{"formula": "cluster of 4 Fe atoms on a 1L h-BN sheet", "case": "lowest-energy structure found, unreacted with the surface", "xc": "r²SCAN+rVV10", "remark": "this method missed its lab check", "energy gain per atom on clustering of isolated adatoms (positive if clustering is favorable) [eV]": 1.73, "detachment energy of one atom to an isolated adatom [eV]": 2.85, "excess energy per atom relative to the bulk metal [eV]": 2.77, "cohesive energy per atom of the adsorbed cluster, including its bonding to the surface, vs. free atoms (positive = bound) [eV]": 2.11, "E_frag (2 + 2 atoms, fragments adsorbed) [eV]": 3.63}
{"formula": "bare Ni(111)", "case": "ordered monolayer of the phosphonic acid C8H19O3P (R-PO(OH)2 → RPO3H* + ½ H2, R = octyl), 4.81 molecules per nm², 1 per cell", "xc": "r²SCAN+rVV10 on rev-vdW-DF2 geometries", "remark": "not checked against measurements; uncertain by about 0.2 μB", "adsorbate-induced shift in the spin moment of the FM slab [μB per molecule]": 0.1}
{"formula": "the aqueous cleavage of the Si-O bond of Si(OH)3-OSi(OH)3 (a cluster model of SiO2) by H3PO4", "case": "3 further explicit waters, etchant at 1 mol/L, associative path", "xc": "LC-ωPBE-D3(BJ)/SMD//B3LYP-D4", "remark": "this method missed its lab check", "free energy of the pre-reaction complex with respect to the isolated reactants at 25 °C [kJ/mol]": 5.5}
{"formula": "orthorhombic platinum silicide", "sg": "Pnma", "case": "structure type MnP, b < a < c, shear plane (010), shear direction [100], all other σij = 0", "xc": "RPBE", "remark": "not checked against measurements; in r2SCAN the structure is unstable, or nearly so, even before it's strained; another distortion may set in much earlier; the structure may change to another form before the highest stress; earlier instabilities weren't tested; the crystal gives way abruptly", "engineering shear strain γm corresponding to the stress maximum [%]": 39.4}
{"formula": "polar Pca2₁ phase of HfO₂ with 6.25 cat.% Y and compensating vacancies on 1.56% of O sites", "case": "on a (001) polar-phase template at -2% epitaxial strain, in its own energetically favored orientation, one Hf₃₀Y₂O₆₃ quasirandom configuration", "xc": "DFT-LDA", "remark": "not checked against measurements", "smallest of the three pseudocubic lattice parameters [Å]": 4.893, "second-longest pseudocubic lattice parameter [Å]": 5.090, "longest pseudocubic axis [Å]": 5.217}
{"formula": "bare Ir(111) substrate", "case": "ordered monolayer of the phosphonic acid C2H7O3P (R-PO(OH)2 → RPO3H* + ½ H2, R = ethyl), molecular coverage 5.24 nm⁻², 1 per periodic cell", "xc": "rev-vdW-DF2", "remark": "this kind of calculation missed its lab check", "monolayer thickness (top atom of the uncoated surface to top atom of the molecules, excluding H) [Å]": 5.4}
{"formula": "Sc in place of one Ni atom in the top plane of the Ni-terminated δ-Ni2Si(100) surface", "case": "axes b < a < c", "xc": "r²SCAN+rVV10 on rescaled rev-vdW-DF2 geometries", "remark": "the same calculation in rev-vdW-DF2 missed its lab check on pure metals", "segregation energy ΔE_seg referenced to a like site 4.4 Å beneath the surface (negative values favour this site) [eV]": -1.48}
{"formula": "amorphous indium-gallium oxide (1:5 In:Ga)", "case": "Ga atom (bonded to 4 O at 1.78 to 1.91 Å), undefected host, quenched structure no. 3", "xc": "r2SCAN meta-GGA", "remark": "such values missed their lab check; a learned potential made the glass", "⁷¹Ga quadrupole coupling C_Q (eQV_zz/h) [MHz]": 20.9, "asymmetry ηQ of the quadrupole coupling tensor": 0.55}
{"formula": "amorphous oxide with a metal composition of In:Ga:Zn = 5:1:6", "case": "O atom (neighbours Zn at 1.82 Å (which has 3 O), In at 2.09 Å (5 O), In at 2.10 Å (5 O)), quenched, defect-free, sample ID 5, 1 eV broadening applied, energy calibrant: measured ZnO peak", "xc": "LAK with a full core hole on r²SCAN geometries", "remark": "not checked against measurements; a learned potential made the glass", "X-ray absorption cross-section σ at O K-edge peak 1 of 3 [Mb]": 1.01, "O K-edge absorption cross section at the 2nd of 3 peaks [Mb]": 0.56, "peak absorption cross section σ_peak at the oxygen K edge (3rd peak out of 3) [Mb]": 0.45}
{"formula": "cubic OsAl", "sg": "Pm3̄m", "case": "self-supporting film (orientation (111), thickness 0.78 nm), 9 atomic planes thick, aluminum outermost on each side", "xc": "PBEsol on rescaled r²SCAN geometries", "remark": "this method missed its lab check on elements' work functions", "electron work function [eV]": 4.78}
{"formula": "Ga7AlAs8", "sg": "F-43m", "case": "Ru on Al's site, an ordered alloy", "xc": "DD-RSH-CAM", "remark": "spin-orbit coupling matters here, and is left out; less sure for a partly filled d or f shell; a charge may not be stable", "charge-state transition level (-/0) referenced to the VBM [eV]": 1.34, "charge-state transition level (-/0) under the CBM [eV]": 0.37, "charge-state transition level (2-/-) referenced to the VBM [eV]": 1.40, "charge-state transition level (2-/-) under the CBM [eV]": 0.31}
{"formula": "tetragonal Nb₄N₃", "sg": "I4/mmm", "case": "V_N–O complex, most stable of the nonequivalent N vacancy sites", "xc": "PBEsol on rescaled r²SCAN geometries", "remark": "not checked against measurements; the lowest interstitial has a host atom off its site, which may take a high barrier to reach; in the undisturbed crystal it would dissolve less, bind to vacancies more strongly and perhaps move faster", "log10 of the vacancy-to-host-atom ratio at which half of the oxygen is trapped at 100 °C": -15.5, "log10 of the vacancy-to-host-atom ratio at which half of the oxygen is trapped at 400 °C": -8.6, "log10 of the vacancy-to-host-atom ratio at which half of the oxygen is trapped at 800 °C": -5.3}
{"formula": "alpha-alumina", "sg": "R3̄c", "case": "Si_Al-Si_Al pair, most favourable atomic arrangement for each defect charge", "xc": "HSE06 hybrid DFT", "remark": "the pair may not be bound; not checked against measurements", "hydrostatic strain-induced shift in formation energy for charge state q = +2 at ΔV/V = -1.5%, with EF at the valence band maximum [meV]": -102, "hydrostatic strain-induced shift in formation energy for charge state q = +2 at ΔV/V = +1.5%, with EF at the valence band maximum [meV]": 99, "change in defect formation energy at -2% biaxial strain in the (001) plane for charge state +2, with the Fermi level at the VBM [meV]": -122, "change in defect formation energy at +2% biaxial strain in the (001) plane for charge state +2, with the Fermi level at the VBM [meV]": 546, "formation energy at -1% strain under [100] uniaxial stress relative to the unstrained crystal, charge state +2, energetically most favourable orientation, Fermi level at the valence band maximum [meV]": -22, "formation energy at +1% strain under [100] uniaxial stress relative to the unstrained crystal, charge state +2, energetically most favourable orientation, Fermi level at the valence band maximum [meV]": 96}
{"formula": "silylation channel of the gas-phase MoO₂Br₂ + Si₂Cl₆ reaction leading to MoO₂(SiCl₃)Br + SiBrCl₃", "xc": "PBE0-D3(BJ)//ωB97X-D3(BJ)", "remark": "not checked against measurements", "activation enthalpy at 298 K relative to the separated reactants on the singlet surface [kJ/mol]": 216.0}
{"formula": "supported Pd_5 cluster on a single layer of MoTe₂", "case": "unreacted on the surface", "xc": "DFT (PBEsol)", "remark": "the same calculation in r2SCAN+rVV10 missed its lab check", "ΔE(upright or heaped − flat-lying) [eV]": 0.01}
{"formula": "atomic H on PF₃-precovered (2.9 nm⁻²) Al/Ir-terminated IrAl(110)", "case": "1.02 nm² surface supercell", "xc": "RPBE//rev-vdW-DF2", "remark": "the same calculation in rev-vdW-DF2 missed its lab check on clean surfaces", "ΔEf (vs. H₂(g)) [eV]": -0.52, "coverage-induced change in adsorption energy from the clean surface (positive if weaker) [eV]": 0.00}
{"formula": "clean m-ZrO₂(1̄11)", "case": "F atom (bonded to C; one of 3 alike) of intact adsorbed CF4, adsorbate coverage of 0.75 per nm²", "xc": "PBEsol ΔSCF on r²SCAN+rVV10 geometries", "remark": "its lab check passed, but had no case like this", "F 1s binding energy (referenced to the vacuum level of the adsorbate-free surface, calibrated to one measured line) [eV]": 695.00}
{"formula": "(101) surface of α-cristobalite SiO₂ with a single-silanol density of 4.9 nm⁻²", "case": "etch step (*O)SnF3 + H2O(g) → *OH + SnF3(OH)(g) (H2O breaking the last Sn-O back bond; once the site has reacted with 2 HF; Sn in place of the reacting Si atom; the site also has a dative bond to *OH), 1.63 nm² supercell", "xc": "r²SCAN+rVV10", "remark": "other bonds change too", "ZPE contribution to the overall reaction energy (reactants and products both separated) [eV]": 0.02}
{"formula": "gas-phase dissociative ionization e⁻ + SiCpCl3 → SiCpCl2 + Cl⁺ + 2 e⁻", "xc": "CCSD(T)//ωB97X-D3(BJ)", "remark": "not checked against measurements", "0 K thermochemical threshold energy [eV]": 17.67}
{"formula": "freestanding (110)-oriented rutile SnO₂ (P42/mnm) film 4 cation layers thick", "case": "double-sided adsorption, 2 NH₃ per side per (2×1) cell of 43 Å²", "xc": "PBEsol on r²SCAN+rVV10 geometries", "remark": "not checked against measurements", "specific surface energy (mean of both faces, relative to the crystal and free NH3 at 0 K) [J/m²]": -0.04, "energy above the bulk rutile polymorph (P42/mnm) plus free NH₃ at 0 K [meV per cation]": -14.3, "ΔE per adsorbed NH₃ with respect to the clean film (negative when adsorption is favored) [eV]": -1.582}
{"formula": "Y₂Si₂O₇ (amorphous)", "case": "one Ar atom, at one cell's bottleneck, in a ring of 2 Y, 3 Si and 5 O atoms, centred 1.6 Å from the nearest atom of the undisturbed glass, closest contact Ar to O 2.55 Å", "xc": "r²SCAN on r²SCAN+rVV10 geometries", "remark": "not checked against measurements; a learned potential made the glass; bonds of the glass change; a lower path may be missing", "activation energy of permeability (peak of the lowest-barrier path across the glass, gas-phase reference) [eV]": 3.37, "Ea for diffusion (highest transition state on the easiest route through the glass vs. the most stable site) [eV]": 2.62}
{"formula": "H diffusion along the coincidence interface of Mo(001) with TiN(001)", "case": "8:9 surface unit cells, twist angle 45°, in-plane strain in TiN of -0.7% and -0.7%", "xc": "RPBE", "remark": "the same calculation in r2SCAN missed its lab check; an idealized interface", "E_seg relative to the most stable bulk Mo site (negative = bound) [eV]": -0.71}
{"formula": "conversion of [Cd(C₂H₈N₂)(H₂O)₄]²⁺ to [Cd(C₂H₈N₂)₂(H₂O)₂]²⁺ in water with uptake of one C₂H₈N₂ and loss of 2 H₂O", "case": "ligand, in any protonation state: ethylenediamine", "xc": "PBE0-D3(BJ)/SMD//B3LYP-D4 with no outer waters", "remark": "the same calculation in ωB97M-V/SMD missed its lab check; the method's mean absolute error on like measurements is 10.0 log units", "log stability constant (log₁₀ K) at 25 °C": 10.7}
{"formula": "amorphous oxide with a metal composition of In:Ga:Zn = 1:3:2", "case": "H atom (neighbours Ga at 1.61 Å (which has 3 O), Zn at 1.84 Å (4 O); nearest O at 2.51 and 2.65 Å) at an O vacancy holding one H (charge +1; as H on metal; the missing O was bonded to 2 Ga and 2 Zn; nearest metals Zn at 1.7 Å, Ga at 1.9 Å, Ga at 2.3 Å, Zn at 2.4 Å and Ga at 3.4 Å)", "xc": "r2SCAN meta-GGA", "remark": "such values missed their lab check, which had only other elements; a learned potential made the glass", "quadrupolar coupling C_Q(²H) [MHz]": 0.072, "asymmetry ηQ of the quadrupole coupling tensor": 0.30}